cubic Laves phase NaAu2, In_Au, 1 in 16 by DFT (PBE) -> DOS within ~0.4 eV of EF 0.278 states/eV per atom
Zr4Al2CN (P-3m1, No. 164), Hf_Zr (next to 3 N), 1 in 16 by DFT (PBEsol) -> DOS within ~0.4 eV of EF 0.377 states/eV per atom